PET-MAD-S 1.6 (machine-learned potential) predicts that ZnCd3As4P4 (P1, no. 1) has a polycrystalline transverse sound velocity of 2.189 km/s and a Debye temperature ΘD from the average sound velocity of 254.9 K.
DFT (PBEsol) gives MgFeNi2C (P4/mmm, no. 123) a polycrystalline transverse sound velocity of 3.950 km/s and a Debye temperature ΘD from the average sound velocity of 596.5 K.
DFT (PBEsol) predicts that GeSi4C5 (R3m, no. 160) has a polycrystalline transverse sound velocity of 6.830 km/s and a Debye temperature ΘD from the average sound velocity of 1018 K.
DFT (PBEsol) predicts that CdHgZn2Te3Se (Cm) has a polycrystalline transverse sound velocity of 1.700 km/s and a Debye temperature ΘD from the average sound velocity of 183.7 K.
DFT (r2SCAN) gives CoGa2Se4 (I-42m, no. 121) a polycrystalline transverse sound velocity of 2.299 km/s and a Debye temperature ΘD from the average sound velocity of 264.2 K.
SevenNet-0 (machine-learned potential) gives LiGaSeS (I212121, no. 24) a polycrystalline transverse sound velocity of 2.211 km/s and a Debye temperature ΘD from the average sound velocity of 260.9 K.
DFT (PBEsol) gives zirconium orthogermanate (ZrGeO4) (Cmmm, no. 65) a polycrystalline transverse sound velocity of 4.353 km/s and a Debye temperature ΘD from the average sound velocity of 647.3 K.
rVV10 gives NbV3O10 (Pm, no. 6) a polycrystalline transverse sound velocity of 3.320 km/s and a Debye temperature ΘD from the average sound velocity of 470.0 K.
PET-OMat-S (machine-learned potential) gives HfZr2Ti6CN2 (Cm) a polycrystalline transverse sound velocity of 3.246 km/s and a Debye temperature ΘD from the average sound velocity of 433.5 K.
SevenNet-l3i5 (machine-learned potential) predicts that NiPtAs4 (P21/c, no. 14) has a polycrystalline transverse sound velocity of 2.225 km/s and a Debye temperature ΘD from the average sound velocity of 287.1 K.
DFT (PBEsol) predicts that AlInN2 (Pmc21, no. 26) has a polycrystalline transverse sound velocity of 3.797 km/s and a Debye temperature ΘD from the average sound velocity of 540.0 K.
DFT (PBEsol) gives Sc8Si5C (I-4, no. 82) a polycrystalline transverse sound velocity of 3.766 km/s and a Debye temperature ΘD from the average sound velocity of 476.3 K.
DFT (PBEsol) gives TiRh2Zn (Pmmm, no. 47) a polycrystalline transverse sound velocity of 2.870 km/s and a Debye temperature ΘD from the average sound velocity of 400.2 K.
Hartree-Fock predicts that CsK3Ag2Sb2 (Pm, no. 6) has a polycrystalline transverse sound velocity of 1.342 km/s and a Debye temperature ΘD from the average sound velocity of 127.4 K.
rigid-ion Morse (force field) gives Ba2Sr4ZrO8 (I4/mmm) a polycrystalline transverse sound velocity of 2.676 km/s and a Debye temperature ΘD from the average sound velocity of 332.5 K.
DFT (PBEsol) predicts that MgBi2F8 (C2/m) has a polycrystalline transverse sound velocity of 2.100 km/s and a Debye temperature ΘD from the average sound velocity of 288.8 K.
HSEsol predicts that yttrium indate (YInO3) (R3c, no. 161) has a polycrystalline transverse sound velocity of 3.207 km/s and a Debye temperature ΘD from the average sound velocity of 452.7 K.
DFT (PBEsol) predicts that Ga4BAs3Sb2 (Cm) has a polycrystalline transverse sound velocity of 2.844 km/s and a Debye temperature ΘD from the average sound velocity of 331.6 K.
DFT (PBEsol) predicts that Ca2ThTe3S (Amm2, no. 38) has a polycrystalline transverse sound velocity of 1.940 km/s and a Debye temperature ΘD from the average sound velocity of 199.1 K.
DFT (r2SCAN) predicts that MgMoBr6 (R-3, no. 148) has a polycrystalline transverse sound velocity of 2.012 km/s and a Debye temperature ΘD from the average sound velocity of 220.1 K.
MACE-MPA-0 (machine-learned potential) predicts that LuScAs2O8 (I-4) has a polycrystalline transverse sound velocity of 3.157 km/s and a Debye temperature ΘD from the average sound velocity of 471.2 K.
DFT (r2SCAN) predicts that NbAu4 (C2/m) has a polycrystalline transverse sound velocity of 1.196 km/s and a Debye temperature ΘD from the average sound velocity of 156.2 K.
HSE12s gives V3Ag (Cmmm, no. 65) (remark: doubtful: it relaxed to a cell whose proportions differ from the given one's by over 8%) a polycrystalline transverse sound velocity of 2.459 km/s and a Debye temperature ΘD from the average sound velocity of 342.0 K.
DFT (PBEsol) gives Cs2NiF5 (P4/mmm, no. 123) a polycrystalline transverse sound velocity of 1.841 km/s and a Debye temperature ΘD from the average sound velocity of 223.1 K.
DFT (PBEsol) gives Fe6GaGe (P4/mmm, no. 123) a polycrystalline transverse sound velocity of 3.157 km/s and a Debye temperature ΘD from the average sound velocity of 464.9 K.
MACE-MPA-0+D3(BJ) (machine-learned potential) gives Ba3MgCd2O6 (C2, no. 5) a polycrystalline transverse sound velocity of 2.030 km/s and a Debye temperature ΘD from the average sound velocity of 255.1 K.
DFT (PBEsol) predicts that CdMg3S2Te2 (Pm, no. 6) has a polycrystalline transverse sound velocity of 1.964 km/s and a Debye temperature ΘD from the average sound velocity of 216.7 K.
PET-OMAD-S (machine-learned potential) gives Ba7SrO8 (P-6m2, no. 187) a polycrystalline transverse sound velocity of 2.167 km/s and a Debye temperature ΘD from the average sound velocity of 267.6 K.
SevenNet-0 (machine-learned potential) predicts that CoIrPt8 (P4/m, no. 83) has a polycrystalline transverse sound velocity of 1.544 km/s and a Debye temperature ΘD from the average sound velocity of 210.0 K.
PET-OMat-S (machine-learned potential) gives BaAgAuSiSe4 (C2, no. 5) a polycrystalline transverse sound velocity of 1.313 km/s and a Debye temperature ΘD from the average sound velocity of 144.6 K.
DFT (PBEsol) gives Rb2NaLi3H6 (C2, no. 5) a polycrystalline transverse sound velocity of 2.257 km/s and a Debye temperature ΘD from the average sound velocity of 310.1 K.
MACE-MPA-0+D3(BJ) (machine-learned potential) predicts that RbKCaSnO4 (P2/m, no. 10) has a polycrystalline transverse sound velocity of 3.179 km/s and a Debye temperature ΘD from the average sound velocity of 421.3 K.